Calculated properties

Q: What does DFT-r2SCAN give for the Y4Ag2ZnAl (10-10) surface [R-3m, rhombohedral] (5.8 Å film)?
A: The DOS within ~0.2 eV of EF is 0.754 states/eV per atom.